Task: estimate the rev-vdW-DF2 result for one hafnium atom incorporated on the titanium sublattice of TiSi at 5.1 Å below the Si/Ti-terminated (210) face (in the b < c < a setting).
Answer: vertical offset of Hf above the highest atoms of the clean substrate -5.12 angstrom, deviation of the hafnium atom from the regular lattice position 0.03 angstrom, Hf–Si NN distance 2.61 angstrom, Hf–Ti NN distance 3.19 angstrom, Hf Bader charge 1.16 e and maximum atomic displacement d_max in the host 0.09 angstrom